First-principles data

* LiYBr₄ (P2/m): r2SCAN+rVV10 mean atomic volume 29.1 Å³/atom